{"compound": "hexagonal ThSi2", "space_group": "P6/mmm", "method": "DFT (r2SCAN)", "bandwidth of hyperbolic dispersion [eV]": 0.00, "chroma C*": 2, "lightness in CIE L*a*b* colour space": 84, "a* (redness/greenness)": 1, "CIELAB yellow-blue coordinate b*": 2, "smallest eigenvalue of the plasma frequency tensor [eV]": 4.39}